| compound | space group | system | functional | remark | result |
|---|---|---|---|---|---|
| rhombohedral CuCdF6 | No. 148 | - | r²SCAN | - | mean atomic volume 12.8 Å³/atom |
| orthorhombic SrIrSb2 | No. 71 | - | r2SCAN+rVV10 | - | optical reflectivity R at 450 nm 42 %; optical reflectivity R at 550 nm 43 %; optical reflectivity R at 633 nm 42 %; optical reflectivity R at 650 nm 42 % |
| orthorhombic Y3Au2Al7 | No. 65 | - | r²SCAN | - | B0 91 GPa |
| Ti10Ni9Sb10 | P1 | - | r²SCAN | - | heat of formation -0.56 eV/atom |
| La3Te4Br | Pnma | - | HSE | - | theoretical direct gap Eg^dir 0.48 eV; theoretical E_gap with SO coupling 0.28 eV; theoretical minimum direct band gap with spin-orbit coupling 0.28 eV |
| orthorhombic ordered Na0.75Li0.25At | No. 65 | - | r2SCAN+rVV10 | - | n(At 6p) per atom summed over filled states 5.7; centre of gravity of the occupied At 6p states with respect to the top of the valence band -1.12 eV |
| tetragonal CeYO2Te | No. 107 | - | r²SCAN | - | Te-site Vzz -1.83 ×10²¹ V/m²; EFG asymmetry parameter η at the Te site 0.15 |
| monoclinic Ac2NpN2Te2 | No. 12 | - | r2SCAN+rVV10 | - | Ac-site Vzz 21.1 ×10²¹ V/m²; EFG asymmetry parameter η at the Ac site 0.70; N-site Vzz -0.82 ×10²¹ V/m²; EFG asymmetry parameter η at the N site 0.18; N NQCC (absolute value) 0.406 MHz; frequency of the uppermost N NQR line 0.322 MHz |
| Sc2Ag3Ga2 | Cmmm | - | r²SCAN | - | Sc 3d projected DOS at the Fermi level (states/eV per Sc atom) 1.04; Ag 4d projected DOS at the Fermi level (states/eV per Ag atom) 0.054; Ga 4s projected DOS at the Fermi level (states/eV per Ga atom) 0.035; Ga 4p projected DOS at the Fermi level (states/eV per Ga atom) 0.19 |
| monoclinic K2CuVCl6 | No. 5 | - | r2SCAN+U+rVV10 | - | K-site Vzz -0.96 ×10²¹ V/m²; EFG asymmetry parameter η at the K site 0.57; K NQCC (absolute value) 1.39 MHz; frequency of the uppermost K NQR line 0.734 MHz; Cu-site Vzz 1.54 ×10²¹ V/m²; EFG asymmetry parameter η at the Cu site 0.54 |
| hexagonal Ni6Si2P | No. 189 | - | r²SCAN | - | plasma energy ħω_p 4.02 eV; Fermi velocity vF (rms) 5.65 ×10⁵ m/s; figure of merit ρ0λ 18.0 ×10⁻¹⁶ Ω m²; plasma frequency along the direction where it is lowest 3.68 eV; maximum plasma energy ħω_p 4.18 eV; ρλ product along the best axis 16.1 ×10⁻¹⁶ Ω m² |
| monoclinic RaPu(PO4)2 | No. 15 | - | r²SCAN | - | mean atomic volume 13.4 Å³/atom |
| hexagonal NpCl3 | No. 176 | Mössbauer signal from 237Np nuclei | r²SCAN | - | Np IS vs. NpAl2 34 mm/s |
| tetragonal Eu2Pt4AlSi3 | No. 115 | - | r²SCAN | - | electronic density of states N(EF) with SO coupling 0.96 per eV per atom |
| monoclinic ZrTi2Ni4As4 | No. 6 | - | r²SCAN | - | G-modulus 69.0 GPa; Young's modulus E 179 GPa; Poisson's ratio ν 0.30; density 7.21 g/cm^3; K 148 GPa; universal elastic anisotropy index 0.10 |
| tetragonal Rb2TaSCl5 | No. 107 | - | r2SCAN+rVV10 | - | electron effective mass 1.80 m_0 |
| tetragonal Cs2VBr2Cl4 | No. 139 | - | r2SCAN+U+rVV10 | - | site-resolved magnetic moment (V) 0.99 Bohr magnetons |
| rhombohedral Ba2Pd6SnB | No. 166 | - | r²SCAN | metallic, and in good metals electrons carry most of the heat | bulk-to-shear modulus ratio 3.68; vl 3.79 km/s; shear wave velocity 1.69 km/s; average acoustic velocity 1.91 km/s; θD 208 K; κ_min 0.53 W m-1 K-1 |
| rhombohedral Ba3GdScS6 | No. 167 | - | r2SCAN+rVV10 | - | n(S 3p) per atom summed over filled states 5.1; centre of gravity of the occupied S 3p states with respect to the top of the valence band -1.49 eV |
| triclinic Sr13Mn8O30 | No. 2 | - | r2SCAN+U | - | effective mass of holes at an angle of 9° to [111] 9.2 m_0; effective mass of holes at an angle of 14° to [11−1] 18 m_0; effective mass of holes at an angle of 24° to [1−10] 45 m_0 |
| hexagonal HfCo6P4 | No. 187 | - | r²SCAN | - | G-modulus 107 GPa; Young's modulus E 277 GPa; Poisson's ratio ν 0.30; density 8.73 g/cm^3; K 227 GPa; universal elastic anisotropy index 0.11 |
| tetragonal MgPd2Al2 | No. 127 | - | r²SCAN | - | mean atomic volume 15.7 Å³/atom |
| Li3RhO4 | C2/m | - | r2SCAN with spin–orbit coupling | - | orbital moment of Rh with magnetisation in the [1 0 −0.97] direction 0.035 Bohr magnetons; μ_orb of Rh (spins ∥ b) 0.041 Bohr magnetons |
| TiCuAuZn | F-43m | - | r²SCAN | - | G-modulus 28.1 GPa; Young's modulus E 79.2 GPa; Poisson's ratio ν 0.41; density 10.6 g/cm^3; K 148 GPa; universal elastic anisotropy index 20 |
| rhombohedral CsCo2PdBr8 | No. 148 | - | r2SCAN+U+rVV10 | - | n(Cs 5p) per atom summed over filled states 6.0; centre of gravity of the occupied Cs 5p states with respect to the top of the valence band -7.12 eV; n(Co 3d) per atom summed over filled states 7.3; centre of gravity of the occupied Co 3d states with respect to the top of the valence band -3.80 eV; n(Pd 4d) per atom summed over filled states 8.7; centre of gravity of the occupied Pd 4d states with respect to the top of the valence band -3.31 eV |
| La5Sn2Se2 | Cmce | - | r2SCAN+rVV10 | - | DOS at the Fermi level 0.65 per eV per atom |
| BaSr2(PO4)2 | R-3m | - | r²SCAN | - | electron effective mass 1.20 m_0 |
| KFe4HC13O13 | Cc | - | r2SCAN+rVV10 | - | n(K 3p) per atom summed over filled states 6.0; centre of gravity of the occupied K 3p states with respect to the top of the valence band -13.25 eV; n(Fe 3d) per atom summed over filled states 6.9; centre of gravity of the occupied Fe 3d states with respect to the top of the valence band -2.28 eV; n(H 1s) per atom summed over filled states 1.1; centre of gravity of the occupied H 1s states with respect to the top of the valence band -4.27 eV |
| orthorhombic MnGa2SbO8 | No. 65 | - | r2SCAN+U | - | NN Mn–O separation 1.88 Å; NN Ga–O separation 1.94 Å; NN Sb–O separation 1.95 Å |
| Cu2MgMnS4 | I-42m | - | r²SCAN | - | theoretical full band gap of the gapped spin channel 2.22 eV |
| triclinic Rb2CeCuF8 | No. 2 | - | r2SCAN+U | - | E above hull 53 meV/atom; density 4.44 g/cm^3 |
| monoclinic Ho3Co2Ge4 | No. 12 | - | r²SCAN | - | mean Ho Bader volume 16.3 Å³; mean Co Bader volume 14.5 Å³; mean Ge Bader volume 22.0 Å³ |